Simulation summary

At the LDA level, the scandium gallium nitride ScGaN2 (R-3m, #166) shows a CBM effective mass of 0.49 mₑ.

According to rVV10, TeMoO6 (Pm) has a mean bond length between the Te site and its 5 nearest neighbours of 1.964 Å.